crystal, space group, case, functional, remark, result
bare (-111) surface of monoclinic HfO2, -, "surface O atom (bonded to 2 Hf, and to C of the adsorbate; level with the adsorbate-free surface's top heavy atom) beside intact adsorbed dicobalt hexacarbonyl tert-butylacetylene, areal coverage of 0.76 per square nanometer", r²SCAN ΔSCF on r²SCAN+rVV10 geometries, "its lab check passed, but had no case like this; at best metastable, as a reacted form is lower", BE(O 1s) relative to E_vac of the surface prior to adsorption (single-line experimental calibration) 536.69 eV; O 1s binding energy shift relative to the substrate peak 1.21 eV; initial-state O 1s chemical shift referenced to the substrate signal 0.75 eV; final-state component of the O 1s CLS (referenced to the substrate line) 0.46 eV
zinc-blende InP, F-43m, "defect pair of a Si dopant on an In site and a missing P atom (Si_In–v_P), charge +1, spin 1/2, about Cs symmetry, nucleus: P with 4 In at 2.55 to 2.57 Å, 6.28 Å from the atom with the most spin, mean of 2 alike", HSE, the isotropic part lacks core polarization, eigenvalue of A(³¹P) closest to zero 26.0 MHz; intermediate-magnitude principal value of the ³¹P hyperfine tensor 26.5 MHz; ³¹P principal hyperfine coupling constant (largest in magnitude) 44.3 MHz
bilayer of SnSSe (S-Sn-Se from the bottom) on PtSe2 in AbC CaB stacking, -, "stacking order: bottom → top, anions: uppercase, in-plane lattices: strained to match", HSE06-D3(BJ) on r²SCAN+rVV10 geometries, not checked against measurements, ΔV (top vacuum − bottom vacuum) 366.0 mV
Al1 Co1, Pm-3m, "free-standing [110] NW (diameter 1.91 nm), modeled as a periodic Al51Co51 cell of 102 atoms", r²SCAN on rescaled PBEsol geometries, not checked against measurements, E − E_bulk per atom at 0 K 0.401 eV per atom; surface excess energy based on nominal area at 0 K 2.73 J m⁻²
TaCl5 on an unpassivated rutile TiO2(110) surface, -, "coverage 0.87 per nm², reacted: split into TaCl4 (on O and Ti) and Cl (on Ti), 1 Ta-Cl bond opened", r²SCAN+rVV10, not checked against measurements; depends on the slab's thickness; other products may be lower, "adsorption energy with surface reaction, referenced to the gas-phase molecule (exothermic negative) -2.65 eV"
amorphous Ga-Zn oxide (Ga:Zn = 1:1), -, "Zn atom (bonded to 4 O; to 3 O without the defect; 3.96 Å from the defect) at an O vacancy holding two H (charge +2; as one H on metal and a hydroxyl; the missing O was bonded to 2 Ga and 1 Zn; nearest metals Zn at 1.7 Å, Ga at 1.8 Å, Ga at 3.0 Å, Ga at 3.1 Å and Ga at 3.6 Å)", r²SCAN, "not checked against measurements; a learned potential made the glass; includes a lasting rearrangement of the glass; without the cell's charged background, about 0.2 eV higher per unit of positive charge; with the core hole its sign may differ", initial-state Zn 1s core-level binding energy shift relative to the Zn average in the defect-free film 0.31 eV; initial-state zinc 1s core-electron binding energy minus that of the same atom without the defect -0.39 eV
gas-phase dissociation ScCl2(NEt2) → ScCl2 + NEt2, -, -, PBE0-D3(BJ)//ωB97X-D3(BJ), not checked against measurements, bond dissociation energy at 0 K 3.88 eV
an O vacancy in amorphous In-Ga-Zn oxide (In:Ga:Zn = 3:1:1), -, -, HSE, a learned potential made the glass; not checked against measurements, "standard deviation among samples of the long-range migration barrier measured from the deepest site, charge +2 0.29 eV"
interstitial oxygen near the interface between amorphous Al2O3 and the underlying amorphous In3GaZn2O8, -, "2.6 Å inward from interface 2 in amorphous In3GaZn2O8, bonded to 1 O + 1 Zn at q = +1 and to 1 Ga + 1 In + 1 Zn at q = -2", HSE, one site in one model, "net spin moment, q = +1 1 Bohr magnetons; nearest-neighbor distance of the O atom, to O, charge state +1 1.293 angstrom; IAO-based partial atomic charge on O at total charge +1 -0.29 e; max. Hirshfeld spin per atom (O, q = +1) 0.50 Bohr magnetons"
a bilayer of ZrSSe (S-Zr-Se from the bottom) on HfSe2 in AbC CaB stacking, -, "sites lettered from the bottom, anions in capitals, strained to a common lattice", HSE06-D3(BJ) on r²SCAN+rVV10 geometries, not checked against measurements, ΔV (top vacuum − bottom vacuum) -78.9 mV
"vacancy-compensated Sc-doped Pca2₁ Hf0.5Zr0.5O2, Sc on 12.5% of cation sites and vacancies on 3.12% of O sites", -, "lattice-matched to the polar phase's (111) plane under +2% biaxial strain, own minimum-energy orientation, cation disorder from a single Hf14Zr14Sc4O62 SQS", r²SCAN+rVV10, the best-oriented polar phase is strongly distorted, effective coordination number of Sc 5.9; average bond length of Sc 2.138 angstrom; effective coordination number of Hf 6.5; average bond length of Hf 2.131 angstrom; effective coordination number of Zr 6.4; average bond length of Zr 2.146 angstrom
InAlP2, P-4m2, interstitial N, HSE, a lower state may be missing; this method missed its lab check, trap level Et − Ev (+/0) 0.34 eV; trap depth Ec − Et (+/0) 1.93 eV; trap level Et − Ev (0/-) 1.01 eV; trap depth Ec − Et (0/-) 1.25 eV
amorphous indium gallium zinc oxide with an atomic ratio of In:Ga:Zn = 1:3:6, -, "H atom (neighbours Zn at 1.64 Å (which has 4 O), In at 1.95 Å (5 O); nearest O at 2.60 and 2.64 Å; H at 2.12 Å) at an O vacancy holding two H (charge 0; as two H on metals; the missing O was bonded to 3 In and 1 Zn; nearest metals Zn at 2.3 Å, In at 2.3 Å, In at 2.4 Å, In at 2.5 Å and In at 3.0 Å)", LAK on r²SCAN geometries, "such values missed their lab check, which had only other elements; a learned potential made the glass", ²H quadrupole coupling C_Q (eQV_zz/h) 0.054 MHz; quadrupolar asymmetry 0.46
bare NiAl(110), -, "ordered monolayer of the phosphonic acid C18H39O3P (R-PO(OH)2 → RPO3* + H2, R = octadecyl), 4.33 molecules per nm², 1 per cell", r²SCAN+rVV10 on rev-vdW-DF2 geometries, this kind of calculation missed its lab check; such changes were mostly too negative, Φ_coated − Φ_uncoated -2.17 eV
bixbyite In2O3, Ia-3, "Mo on In's site next to interstitial F, charge +1, spin 1/2, on the In site with 6 O at a mean 2.19 Å, about C1 symmetry, nucleus: In with 6 O at 2.11 to 2.27 Å, 3.39 Å from the atom with the most spin", HSE, the isotropic part lacks core polarization, smallest-magnitude principal value of the ¹¹⁵In hyperfine tensor 103 MHz; principal ¹¹⁵In hyperfine coupling constant of intermediate magnitude 104 MHz; largest-magnitude principal value of the ¹¹⁵In hyperfine tensor 114 MHz
zinc-blende GaP, F-43m, "defect pair of a Si dopant on a Ga site and a Zn dopant on a Ga site (Si_Ga–Zn_Ga), charge 0, atom: P with 1 Si at 2.26 Å, 2 Ga at 2.38 Å and 1 Zn at 2.39 Å, 2.3 Å from the defect", r²SCAN ΔSCF, "such values missed their lab check, which had only other elements; one k-point can split like atoms by about 0.3 eV", "P 2p core-level binding energy shift from the defect-free crystal 0.12 eV; P 2p BE shift due to initial-state effects, relative to the perfect lattice 0.06 eV; final-state relaxation contribution to the P 2p BE shift from the perfect-lattice value 0.06 eV"
gaseous Zn(dmp)2, -, name: bis(3-dimethylaminopropyl)zinc, binary-encounter-Bethe (BEB) theory on Hartree-Fock orbitals with an ωB97M-V threshold, not checked against measurements, "rate coefficient for ionization by electron impact (Maxwell–Boltzmann distribution, k_BT_e = 2 eV) 1.1e-15 m³/s; rate coefficient for ionization by electron impact (Maxwell–Boltzmann distribution, k_BT_e = 3 eV) 7.3e-15 m³/s; rate coefficient for ionization by electron impact (Maxwell–Boltzmann distribution, k_BT_e = 5 eV) 4.3e-14 m³/s; rate coefficient for ionization by electron impact (Maxwell–Boltzmann distribution, k_BT_e = 10 eV) 2.2e-13 m³/s"
corundum (Al2O3), -, "defect pair of a F dopant on an O site and a Zr dopant on an Al site (F_O–Zr_Al), charge -1, spin 1/2, about C1 symmetry, nucleus: Al with 1 F at 1.73 Å and 5 O at 1.88 to 1.98 Å, 3.1 Å from the atom with the most spin", DD-PBE0 on HSE06 geometries, -, ²⁷Al CQ -7.48 MHz; net spin within the atom's Voronoi cell 0.038 electrons
acid hydrolysis of the Si–O bond in the SiGe cluster model SiH2(GeH3)-OH by aqueous H3O⁺, -, "explicit solvation by 3 further H2O, 1 mol dm⁻³ etchant, by an associative mechanism", ωB97M-V/SMD//B3LYP-D4, "this method missed its lab check; probably too high, as the hydronium must stay beside the bond", "reactant-complex free energy at 25 °C, referenced to the free reactants 31.4 kJ mol⁻¹; ΔG(separated reactants → intermediate adduct) at 25 °C 48.1 kJ mol⁻¹; Gibbs energy ΔG of the post-reactive complex relative to the reactants at infinite separation (25 °C) 29.9 kJ mol⁻¹"
Nb_6/α-cristobalite SiO2(101) with 4.9 single Si–OH groups per nm², -, without surface reaction, r²SCAN+rVV10, this method missed its lab check; rests on an intact structure that is metastable against reacting with the surface; the flat form isn't level, heaped or upright minus flat-lying energy difference -2.74 eV
the gas-phase protolysis TiHCl3 + H2 → TiH2Cl2 + HCl, -, -, collision-limit rate theory on CCSD(T)//ωB97X-D3(BJ), "the same calculation in ωB97M-V missed its lab check on rates; no saddle was found, and the real rate may be far lower", upper-bound log₁₀[k∞(100 °C)/(cm³ molec⁻¹ s⁻¹)] -34.4; upper-bound log₁₀[k∞(200 °C)/(cm³ molec⁻¹ s⁻¹)] -28.8; upper-bound log₁₀[k∞(300 °C)/(cm³ molec⁻¹ s⁻¹)] -25.1; upper-bound log₁₀[k∞(400 °C)/(cm³ molec⁻¹ s⁻¹)] -22.5
wurtzite ZnS with Cd on 41.7% of the cation sites, -, "stress-free, one quasi-random Zn28Cd20S48 cell, single domain", HSE, not checked against measurements, "piezoelectric constant e33 0.27 C/m2; piezoelectric constant e31 -0.17 C/m2; piezoelectric constant e15 -0.13 C/m2; piezoelectric stress constant e31,f of a clamped thin film -0.27 C/m2"
"the third transition state in the aqueous cleavage of the Si-Si bond of Si(OH)2-Si on an edge of a ten-atom cage cut from silicon and capped with H, as on a (100) face (a cluster model of silicon) by NH2O⁻", -, "3 further explicit waters, etchant at 1 mol/L, associative path; at this point: H transfer", B3LYP-D4/C-PCM, -, length of the Si–Si bond to the leaving group 3.939 angstrom; unsigned wavenumber of the imaginary mode 1458 cm⁻¹
P on In's site near the interface of pseudomorphic In0.5Ga0.5As on InP(001), -, "3.8 Å into the InP from interface 1, at a site bonded to 4 P", r²SCAN, one site in one model; the same calculation in HSE06 missed its lab check, effective correlation energy U for defect charge q = +1 0.16 eV; effective correlation energy U for defect charge q = 0 0.62 eV; effective correlation energy U for defect charge q = -1 0.19 eV